Ca2ScRh4As3 [#115], (112) surface, top layer As, then Rh by r2SCAN meta-GGA => outward relaxation of surface As atoms relative to the slab center 0.02 Å
BiCdS2Br [C2/m], Sn on Bi's site by r²SCAN with HSE06 band edges (remark: further charges may be stable) => (−1/+1) transition level above the valence band 1.13 eV, (−1/+1) transition level below the conduction band 1.45 eV
Ca3Cu2Zn2As4 [#164], Al on the Zn site, in the growth environment that most promotes this defect by r²SCAN with HSE06 band edges => formation energy (charge +1, Fermi level at VBM) 0.48 eV, formation energy (charge 0, Fermi level at VBM) 1.14 eV
SnBrCl [#62], (101) surface, top layer 2 Br, then Sn by r²SCAN+rVV10 => occupied surface-state level above the bulk VBM 0.11 eV, mean tensile surface stress (τ11 + τ22)/2 -0.1 N/m
BiInS3 [#11], N on the S site, Wyckoff position 2e (0.75, 0.25, 0.48), at the chemical potential limit most favorable to the defect by r²SCAN+rVV10 with HSE06 band edges => energy of defect formation with the Fermi level at the gap centre 2.85 eV
K3AuO [#221], (100) surface, top layer half a layer of KAu, then K2O, from the bulk band edges by r²SCAN+rVV10 => electron affinity 2.03 eV
beta-RuP4 [#2], O on the P site, Wyckoff site 2i, x = 0.27, y = 0.43, z = 0.45 by r²SCAN with HSE06 band edges => N_unpaired (q = +1) 0.00, N_unpaired (q = 0) 1, N_unpaired (q = -1) 0.00
Sr2Ca2P2O [#139], (103) surface, top layer half a layer of Sr2Ca, then P by r2SCAN meta-GGA => outward relaxation of surface Sr atoms relative to the slab center -0.49 Å, outward relaxation of surface Ca atoms relative to the slab center -0.38 Å
Si0.923Ti0.077C [#216], random alloy by r2SCAN meta-GGA => average Si–C nearest-neighbor distance 1.89 Å, average Ti–C nearest-neighbor distance 2.01 Å
IrAs3 [#204], vacancy on the Ir sublattice, in the growth environment that most promotes this defect by r²SCAN with HSE06 band edges (remark: further charges may be stable) => energy of defect formation with the Fermi level at the gap centre 1.75 eV
Li2O [Pnma], Na on Li's site, site 4c at 0.01 0.25 0.16, in the growth that favours it most by r²SCAN with HSE06 band edges => energy of defect formation with the Fermi level at the gap centre 0.44 eV
Ag2TeO3 [#14], (010) surface, top layer O, then Ag by r2SCAN meta-GGA => outward relaxation of surface O atoms relative to the slab center -0.16 Å
3C-SiC, Cr on the Si site by r²SCAN with HSE06 band edges => (+1/+2) double donor level above the valence band 0.15 eV, (+1/+2) double donor level below the conduction band 2.08 eV, (0/+1) donor level above the valence band 0.59 eV, donor ionization energy (0/+1) 1.64 eV; vs observed: SiC (4H, P63mc): defect level below the conduction band 0.74 eV (for Cr, donor, deeper level), defect level below the conduction band 0.15 eV (for Cr, donor)
HfO2 [#29], Ta-Si pair (Ta_Hf–Si_Hf) by PBE0 => binding energy of the complex for Si_Hf^+1 + Ta_Hf^+1 → (Si_Hf-Ta_Hf)^+2 (> 0 is attractive) 0.20 eV, binding energy of the complex for Si_Hf^0 + Ta_Hf^+1 → (Si_Hf-Ta_Hf)^+1 (> 0 is attractive) 0.35 eV, binding energy of the complex for Si_Hf^-1 + Ta_Hf^0 → (Si_Hf-Ta_Hf)^-1 (> 0 is attractive) 0.32 eV, binding energy of the complex for Si_Hf^-2 + Ta_Hf^0 → (Si_Hf-Ta_Hf)^-2 (> 0 is attractive) 0.24 eV
GaN, Sr on the Ga site by DD-RSH-CAM => (0/+1) donor level above the valence band 0.64 eV, donor ionization energy (0/+1) 2.99 eV, acceptor ionization energy (−1/0) 1.48 eV, (−1/0) acceptor level below the conduction band 2.15 eV
Sc2Rh5ZnB2 [#127], (110) surface, top layer half a layer of Zn, then ScRh2 by r2SCAN meta-GGA => electron work function 4.13 eV